Within HISS, O_i near the a-SiO2/a-InGaZnO4 interface (2.9 Å into the amorphous InGaZnO4 from interface 2, bonded to 2 O + 1 Zn at charge +2, bonded to 1 In + 1 Si + 2 Zn at charge -2) (remark: one site in one model; shallow levels aren't counted; includes a wider rearrangement of the stack; its depth differs with its charge) is found to have a stable charge state at the VBM of amorphous InGaZnO4 of 2 e and a q at E_F = E_CBM of amorphous InGaZnO4 of -2 e. Within HSE06, S-decorated O vacancy near the interface of amorphous Al2O3 on amorphous InGaZnO4 (at a depth of 5.1 Å in amorphous Al2O3 from interface 1) (remark: one site in one model; shallow levels aren't counted; includes a wider rearrangement of the stack) is found to have a stable charge state at the VBM of amorphous InGaZnO4 of 4 e and a q at E_F = E_CBM of amorphous InGaZnO4 of 0.00 e.